When Tl3TaSeS3 (#160) is calculated with r²SCAN+rVV10, the basal-plane hole effective mass is 0.71 m_0 and the c-axis hole effective mass is 1.4 m_0. We ran r²SCAN on RaPb(BO3)2 (R-3) and found that its basal-plane hole effective mass is 5.0 m_0 and its c-axis hole effective mass is 7.9 m_0. When Fr2AuOH (#11) is calculated with r²SCAN+rVV10, the hole effective mass along [010] is 0.79 m_0, the hole effective mass at 10° from the a axis is 0.82 m_0 and the hole effective mass at 10° from the c* axis is 2.0 m_0. When SrAcGaS4 (P21/m) is calculated with r²SCAN+rVV10, the hole effective mass along [010] is 0.24 m_0, the hole effective mass at 5° from the a axis is 2.7 m_0 and the hole effective mass at 5° from the c* axis is 8.4 m_0. We ran r²SCAN on CdSiP2 chalcopyrite and found that its basal-plane hole effective mass is 0.56 m_0 and its c-axis hole effective mass is 0.33 m_0. In the lab, it shows a hole mass of 0.7 m_e (chalcopyrite). We ran r²SCAN on Ca2InGaO5 (#36) and found that its c-axis hole effective mass is 0.94 m_0 and its hole eff. mass (a direction) is 3.1 m_0. When KAu(N3)4 (#15) is calculated with r²SCAN, the hole effective mass at 11° from the a axis is 4.3 m_0, the hole effective mass along [010] is 6.7 m_0 and the hole effective mass at 11° from the c* axis is 13 m_0. We ran r²SCAN+rVV10 on TlSrSmBr6 (#163) and found that its basal-plane hole effective mass is 0.78 m_0 and its c-axis hole effective mass is 0.89 m_0.